crystal & space group & theory & result \\
\hline
MnPa2O6 & C2/c & r2SCAN+U & highest magnetic moment on any atom 4.31 μ_B; saturation magnetisation μ_0M_s 0.00 T; E(lowest non-FM order) − E(FM) -2.2 meV per magnetic atom \\
KZnP & P-6m2 & r2SCAN+rVV10 & calculated energy gap 1.16 eV \\
CoNi2CuAl2 & P-3m1 & DFT-r2SCAN & compression modulus 173 GPa \\
CsCu3O2 & P-3m1 & DFT-HSE06 & formation energy from the elements -0.79 eV atom⁻¹ \\
AgMnTeO6 & C2 & DFT-PBE & theoretical density 5.73 g/cm³; signed distance to the hull of all other phases (positive above) 17 meV atom⁻¹; E_coh 4.04 eV atom⁻¹; density of states at the Fermi energy 0.16 per eV per atom \\
Cs3BiTe3 & Cmc2_1 & DFT-PBE & magnetic moment 0.00 μB/atom \\
SrZnOS & I212121 & r2SCANh & formation energy from the elements -1.83 eV atom⁻¹ \\
MgCdMnTe3 & P3m1 & DFT-r2SCAN & formation energy from the elements -0.73 eV atom⁻¹ \\
TlOs2O4(PO4) & C2 & DFT-HSE06 & Eg (HSE06) 1.74 eV \\
Li6GdAg3 & C2/m & DFT-r2SCAN & atomic volume 18.9 Å^3/atom \\
PtSeS & Pc & r2SCAN+rVV10 & theoretical density 8.09 g/cm³; signed distance to the hull of all other phases (positive above) 104 meV atom⁻¹; E_coh 4.31 eV atom⁻¹ \\
Sr2Cu2PdO4Cl2 & I4/mmm & r2SCAN+rVV10 & formation energy from the elements -1.75 eV atom⁻¹ \\
NaVH4 & P4/nmm & DFT-r2SCAN & magnetic moment 0.00 μB/atom \\
Fe5Pt3 & Cmmm & DFT-r2SCAN & compression modulus 201 GPa \\
K2CuVS4 & Fddd & DFT-PBE & magnetic moment 0.00 μB/atom \\
YZn3N3 & P6_3/mmc & DFT-HSE06 & atomic volume 12.3 Å^3/atom \\